| compound | space group | case | method | remark | result |
|---|---|---|---|---|---|
| 2H-MoSe2 | P63/mmc | Br on Se's site | G₀W₀@r2SCAN + r2SCAN+rVV10 relaxation energies | not converged with the cell's size; not checked against measurements | E(+1/0) - E_VBM 1.00 eV |
| amorphous 2:1:2 indium-gallium-zinc oxide | - | O atom (neighbours Ga at 1.82 Å (which has 4 O), Zn at 1.88 Å (4 O), In at 2.13 Å (6 O)), quenched sample no. 2, free of defects | r2SCAN | not checked against measurements; a learned potential made the glass | initial-state O 1s binding energy relative to the average for oxygen in the defect-free film 0.09 eV |
| disordered RuO2 adlayer on Ru(0001) with surface OH coverage of 3.8 per nm² (model of native RuOx on Ru) | - | reaction MoOF4 → MoOF3* + F*, supercell area of 1.57 nm² | optB88-vdW//r2SCAN+rVV10 | not checked against measurements; its electronic state is in doubt; one patch of a glass that a learned potential made | reaction energy to the adsorbed products, relative to the separated reactants -0.99 eV |
| F atom loss from gaseous AlFI2 to form AlI2 | - | - | CCSD(T)//ωB97X-D3(BJ) | not checked against measurements | bond dissociation energy D_0 6.51 eV |
| isolated system of one neutral fluorine atom and one neutral strontium atom | - | lowest unrestricted SCF solution located | scalar-relativistic r2SCAN | - | 2M_S at R = 0.45 Å 1; 2M_S at R = 0.5 Å 1; 2M_S at R = 0.6 Å 1; 2M_S at R = 0.7 Å 1; 2M_S at R = 0.8 Å 1; 2M_S at R = 0.9 Å 1 |
| Si vacancy near the SiO2/Si(110) interface | - | 8.6 Å from interface 1 into the Si, bonded to 4 Si atoms | HSE06 | one site in one model | M_tot (spin) for charge state -1 1 μB; R_min(Si-Si) across the vacancy (charge -1) 2.76 angstrom; max. Hirshfeld spin per atom (Si, q = -1) 0.27 μB |
| gaseous BH(OMe) | - | name: hydrido(methoxo)boron | ωB97M-V//ωB97X-D3(BJ) | - | B 2p AO contribution to the ionized MO (vertical ionization) 52 %; B 2s AO contribution to the ionized MO (vertical ionization) 22 %; O 2p AO contribution to the ionized MO (vertical ionization) 10 %; H 1s AO contribution to the ionized MO (vertical ionization) 6 %; proportion of the orbital vacated on vertical ionisation lying outside the occupied shells of the free atoms 9 %; root-mean-square radius of the orbital emptied on vertical ionisation 1.4 angstrom |
| m-ZrO2 | - | hydrogen in an interstitial position, charge state +1 | HSE06 | - | distance between H and its nearest O neighbour 0.91 angstrom; k_stretch(H–O) for the nearest O 44.3 eV/Å²; interatomic distance r_H–O (2nd nearest O) 2.01 angstrom; bond-stretching force constant between hydrogen and its 2nd closest oxygen atom -0.9 eV/Å²; distance between H and its 3rd closest O neighbor 2.26 angstrom; spring constant for stretching between hydrogen and the 3rd closest oxygen atom -0.6 eV/Å² |
| gaseous BCl2(OMe) | - | name: dichloro(methoxy)borane | ωB97M-V without VV10//ωB97X-D3(BJ) | - | electric dipole moment 2.37 D |
| first intermediate in the aqueous cleavage of the Si-H bond of Si-H on the dimer of a nine-atom cage cut from Si(100) and capped with H (a cluster model of silicon) by OH⁻ | - | 3 further explicit waters, etchant at 1 mol/L, associative path; at this point: adduct | ωB97M-V/SMD//B3LYP-D4 | - | Wiberg bond order between the central Si and the leaving H 0.88; IAO partial charge of the central Si 0.44 e; leaving-hydrogen IAO charge -0.15 e; Wiberg bond index of the newly formed Si–O bond 0.40 |
| a-SiO2 with 4.1 Si-CH3 groups/nm² | - | etch step (*O)2Si(CH3)2 + HF(g) + HF(g) → (*O)2SiF(CH3) + CH4(g) + HF(g) (HF replacing CH3, with a second HF as the proton's relay), at the Si atom initially bonded to two O (1.64, 1.65 Å) and two C (1.84, 1.85 Å), 1.85 Å bond cleaved, 1.45 nm² surface cell | transition-state theory on HSE06-D3(BJ)//r2SCAN+rVV10 with a ωB97M-V cluster correction | r2SCAN+rVV10 missed its lab check on barriers; may include the release of crowding strain; one patch of a glass that a learned potential made; one site of one small amorphous model | log10 of the rate constant in s⁻¹ for passage from the adsorbed state through the TS at 25 °C -23.6; log10 of the rate constant in s⁻¹ for passage from the adsorbed state through the TS at 250 °C -8.5; log10 of the rate constant in s⁻¹ for passage from the adsorbed state through the TS at 600 °C -0.5 |
| amorphous In-Ga-Zn oxide (In:Ga:Zn = 1:1:4) | - | O atom (bonded to 1 In and 2 Zn; 3.35 Å from the defect) at an O vacancy (charge +2; the missing O was bonded to 1 In, 1 Ga and 1 Zn; nearest metals In at 2.3 Å, Zn at 2.5 Å, Ga at 2.7 Å, In at 3.4 Å and In at 3.5 Å) | LAK on r2SCAN geometries | such values missed their lab check; a learned potential made the glass; the sign means little, as η is near 1 | ¹⁷O quadrupolar coupling constant C_Q 3.21 MHz |